| compound | symmetry | functional | absorption of a small sphere in water (400 to 700 nm) [μm²/μm³] | absorption of a small sphere in water (700 to 1350 nm) [μm²/μm³] |
|---|---|---|---|---|
| Th2AsI2 | P-3m1, no. 164 | r2SCAN+rVV10 | 18 | 16 |
| Au5ZnGa | Cmcm | r²SCAN | 18 | 3.3 |
| Ti2FeGa2 | I41/amd, no. 141 | r²SCAN | 12 | 3.1 |
| Ni3Zn | Pm-3m, no. 221 | r²SCAN | 19 | 3.5 |
| Pd2SbTe2 | P63/mmc, no. 194 | r2SCAN+rVV10 | 15 | 3.7 |
| YCo3Ga2 | P6/mmm, no. 191 | r²SCAN | 16 | 4.9 |
| MgNiRh2N | P4/mmm | r²SCAN | 25 | 5.0 |
| Er2Pd2In | P4/mbm | r²SCAN | 20 | 5.9 |
| Y4Ir3Ga16 | P4/mmm, no. 123 | r²SCAN | 11 | 3.1 |
| Sc2CSe | P63/mmc, no. 194 | r²SCAN | 13 | 2.0 |
| La5Ir2Zn5 | C2/m | r²SCAN | 20 | 5.5 |
| Ta4W3 | R-3m, no. 166 | r²SCAN | 13 | 5.6 |
| YbAu3 | Pmmn, no. 59 | r²SCAN | 29 | 4.0 |
| Th2Au | I4/mcm, no. 140 | r²SCAN | 13 | 2.7 |
| Sc3RhPt3 | R-3, no. 148 | r²SCAN | 17 | 5.0 |
| La2Rh6SnB | R-3m, no. 166 | r²SCAN | 19 | 4.2 |